DFT results

| formula | space group | system | functional | remark | magnetic moment [Bohr magnetons per atom] |
|---|---|---|---|---|---|
| Fe₃C₂ (iron carbide) | Cmcm | - | DFT-PBEsol | - | 0.76 |
| KFeSe₂ (potassium iron selenide) | C2/c | - | TASK | - | 0.00 |
| MoMnIrGe (molybdenum manganese iridium germanide) | F-43m | - | OFR2 | doubtful | 0.53 |
| Fe₂B₃ (iron boride) | Cmcm | - | r²SCAN+rVV10 | - | 0.80 |
| Cu2FeAlO4 | P-3m1 | +3% biaxial strain in the (10-10) plane, other dimensions held | hybrid DFT (HSE06) | - | 0.12 |
| D019 Fe3Ga | P63/mmc | spins up-up-down | WC | - | 0.28 |
| alpha-TeVO₄ | - | biaxially strained by +1% in the (100) plane | HSEsol | - | 0.17 |
| Y-Sc-Ni compound Y₂ScNi₉ | R-3m | pressurized to 3 GPa | DFT-PBEsol | - | 0.02 |